DFT results

Compound & System & Functional & Remark & Passivation reaction energy (negative if exothermic) exchanging atoms with trigonal Se and grey As (Fermi level at mid-gap of In0.5Ga0.5As) [eV] \\
\hline
an As dangling bond (backed by one Al, one Ga and one In) with Se in place of the As near the interface of Al2O3 on As-terminated In0.5Ga0.5As(001) & 0.8 Å into the In0.5Ga0.5As from interface 2, the lower As-terminated (001) face of In0.5Ga0.5As against Al2O3 & r2SCAN & one site in one model; the defect moves or rebonds away from this site; not checked against measurements & -1.06 \\